{"formula": "Al2As2Ga4P3Sb", "sg": "Cm", "xc": "GFN1-xTB (tight binding)", "transverse speed of sound in a polycrystal [km/s]": 2.775, "elastic Debye temperature [K]": 322.8}
{"formula": "RhRu3", "sg": "Pm-3m", "xc": "PET-OMAD-S (machine-learned potential)", "transverse speed of sound in a polycrystal [km/s]": 4.077, "elastic Debye temperature [K]": 566.1}
{"formula": "ordered Mg0.25Zn0.75Sn0.5Si0.5N2", "sg": "C2", "xc": "PET-MAD-S 1.6 (machine-learned potential)", "transverse speed of sound in a polycrystal [km/s]": 4.057, "elastic Debye temperature [K]": 589.1}
{"formula": "Al3InPAs2Sb", "sg": "Amm2", "xc": "PET-OMat-S (machine-learned potential)", "transverse speed of sound in a polycrystal [km/s]": 2.302, "elastic Debye temperature [K]": 280.0}
{"formula": "LaLu2O6Y", "sg": "Pm", "xc": "DFT-PBEsol", "transverse speed of sound in a polycrystal [km/s]": 2.329, "elastic Debye temperature [K]": 327.0}
{"formula": "B3CTa8", "sg": "P422", "xc": "DFT-PBEsol", "transverse speed of sound in a polycrystal [km/s]": 3.362, "elastic Debye temperature [K]": 469.3}
{"formula": "Ta3C2N", "sg": "R32", "xc": "MACE-MPA-0 (machine-learned potential)", "transverse speed of sound in a polycrystal [km/s]": 2.639, "elastic Debye temperature [K]": 392.7}
{"formula": "Al4N6ScY", "sg": "Cm", "xc": "PET-MAD-S 1.6 (machine-learned potential)", "transverse speed of sound in a polycrystal [km/s]": 5.197, "elastic Debye temperature [K]": 792.2}
{"formula": "ordered ScIn0.5Ga0.5O3", "sg": "R3", "xc": "MACE-MPA-0 (machine-learned potential)", "transverse speed of sound in a polycrystal [km/s]": 3.701, "elastic Debye temperature [K]": 541.8}
{"formula": "TaV2Nb3C6", "sg": "C2/m", "xc": "PET-OMAD-S (machine-learned potential)", "transverse speed of sound in a polycrystal [km/s]": 4.286, "elastic Debye temperature [K]": 651.9}
{"formula": "ordered Sr0.5Ca1.5ZnN2", "sg": "Amm2", "xc": "MACE-MPA-0 (machine-learned potential)", "transverse speed of sound in a polycrystal [km/s]": 3.262, "elastic Debye temperature [K]": 419.8}
{"formula": "ordered Sr0.75Ca0.25Mg2", "sg": "P3m1", "xc": "PET-MAD-S 1.6 (machine-learned potential)", "transverse speed of sound in a polycrystal [km/s]": 2.766, "elastic Debye temperature [K]": 289.4}
{"formula": "ordered ScAl0.5Ga0.5O3", "sg": "Cm", "xc": "SevenNet-0 (machine-learned potential)", "transverse speed of sound in a polycrystal [km/s]": 4.061, "elastic Debye temperature [K]": 592.4}
{"formula": "AlGa3N4", "sg": "P-43m", "xc": "PET-OMat-S (machine-learned potential)", "transverse speed of sound in a polycrystal [km/s]": 4.569, "elastic Debye temperature [K]": 668.6}
{"formula": "AlCo3Fe2", "sg": "P-3m1", "xc": "PET-OMat-S (machine-learned potential)", "transverse speed of sound in a polycrystal [km/s]": 3.530, "elastic Debye temperature [K]": 517.9}
{"formula": "Hf2TiSnO8", "sg": "P2", "xc": "MACE-MPA-0+D3(BJ) (machine-learned potential)", "transverse speed of sound in a polycrystal [km/s]": 2.620, "elastic Debye temperature [K]": 370.6}
{"formula": "B4CoFe3Y2", "sg": "C222", "xc": "MACE-MPA-0 (machine-learned potential)", "transverse speed of sound in a polycrystal [km/s]": 3.846, "elastic Debye temperature [K]": 550.5}
{"formula": "HfN6Ti4Zr", "sg": "Pm", "xc": "MACE-MPA-0 (machine-learned potential)", "transverse speed of sound in a polycrystal [km/s]": 4.367, "elastic Debye temperature [K]": 661.3}
{"formula": "ZnNi3O4", "sg": "Pm-3m", "xc": "PET-OMat-S (machine-learned potential)", "remark": "not the ground state", "transverse speed of sound in a polycrystal [km/s]": 3.532, "elastic Debye temperature [K]": 552.5}
{"formula": "ordered Na0.25Li0.75NbO3", "sg": "R3", "xc": "SevenNet-l3i5 (machine-learned potential)", "transverse speed of sound in a polycrystal [km/s]": 2.789, "elastic Debye temperature [K]": 404.6}
{"formula": "BiSb2ScSe3Te3", "sg": "Pm", "xc": "SevenNet-0 (machine-learned potential)", "transverse speed of sound in a polycrystal [km/s]": 0.972, "elastic Debye temperature [K]": 101.8}
{"formula": "ordered Zn0.75Cd0.25Se0.5S0.25Te0.25", "sg": "Pmm2", "xc": "PET-MAD-S 1.6 (machine-learned potential)", "transverse speed of sound in a polycrystal [km/s]": 2.175, "elastic Debye temperature [K]": 248.5}
{"formula": "CdHg3SeSTe2", "sg": "Cm", "xc": "DFT (LDA)", "transverse speed of sound in a polycrystal [km/s]": 1.329, "elastic Debye temperature [K]": 143.9}
{"formula": "GeO7Sc2Si", "sg": "Cm", "xc": "SevenNet-l3i5 (machine-learned potential)", "transverse speed of sound in a polycrystal [km/s]": 4.010, "elastic Debye temperature [K]": 578.8}
{"formula": "ordered PdTe1.75Se0.25", "sg": "R3", "xc": "MACE-MPA-0 (machine-learned potential)", "transverse speed of sound in a polycrystal [km/s]": 1.681, "elastic Debye temperature [K]": 193.2}
{"formula": "Mg4SiGe3N8", "sg": "P1", "xc": "PET-OMat-S (machine-learned potential)", "transverse speed of sound in a polycrystal [km/s]": 4.738, "elastic Debye temperature [K]": 688.5}
{"formula": "Ba4Se3S", "sg": "Pm-3m", "xc": "PET-OMat-S (machine-learned potential)", "transverse speed of sound in a polycrystal [km/s]": 2.151, "elastic Debye temperature [K]": 214.5}
{"formula": "Sn3SiGe2O12", "sg": "P2", "xc": "rigid-ion Morse (force field)", "remark": "doubtful: it relaxed to a cell whose proportions differ from the given one's by over 8%", "transverse speed of sound in a polycrystal [km/s]": 1.818, "elastic Debye temperature [K]": 225.3}
{"formula": "Li3AgPd2H4", "sg": "Amm2", "xc": "PET-MAD-S 1.6 (machine-learned potential)", "transverse speed of sound in a polycrystal [km/s]": 2.116, "elastic Debye temperature [K]": 323.6}
{"formula": "Au3Ge4PdSr2", "sg": "C222", "xc": "PET-MAD-S 1.6 (machine-learned potential)", "transverse speed of sound in a polycrystal [km/s]": 1.659, "elastic Debye temperature [K]": 201.2}
{"formula": "ordered KCl0.6Br0.4", "sg": "C2/m", "xc": "DFT-PBE", "transverse speed of sound in a polycrystal [km/s]": 1.961, "elastic Debye temperature [K]": 200.2}
{"formula": "In3O12Y5", "sg": "P1", "xc": "DFT-PBEsol", "transverse speed of sound in a polycrystal [km/s]": 3.131, "elastic Debye temperature [K]": 442.1}